* ferroelectric Pca2_1 Hf0.5Zr0.5O2(001) film sandwiched between W(110) electrodes under short-circuit conditions, 8 cation planes thick, ordered alloy, bcc W strained to fit the film, abrupt single-domain model, polarization counted from cubic fluorite, with Sr in place of all the outermost cations and 1 O removed for each outermost cation at its top interface, polarized away from the top interface: RPBE on r²SCAN+rVV10 geometries (remark: not checked against measurements) top-interface n-type SBH change from its stoichiometric value -0.45 eV
* InAlP2 [P-4m2, No. 115], point defect Pb(Al): r²SCAN with HSE06 band edges (remark: this method missed its lab check) most positive stable charge state 1 e, lowest stable net charge -1 e